Simulation summary

[r2SCAN+rVV10] γ-Ag5Cd8: modulus of elasticity in shear = 45 GPa, Young's modulus (Y) = 116 GPa